{"compound": "thermally driven ALD of ruthenium on the (0001) face of Ru by successive exposures to Cp2Ru, O3 and H2", "system": "doses: 10 Pa for 2 s then 100 Pa for 10 s then 100 Pa for 10 s, with 5 s purges", "method": "a mean-field microkinetic model on r2SCAN+rVV10//rev-vdW-DF2 (worse than guessing on published processes)", "remark": "this model missed its lab check; the model has no sink for the precursor's carbon, so any that stays limits growth; self-limited growth", "net Ru GPC at 300 °C [atoms/nm²]": 2.0, "net Ru GPC at 400 °C [atoms/nm²]": 2.0}